Calculated properties

With r2SCAN, we obtain for rhombohedral CsLaTe2 (space group No. 160) an atomic volume of 44.1 Å3/atom. With SCAN, we obtain for Mg3Cd5Si4 (space group P-43m) an atomic volume of 21.2 Å3/atom.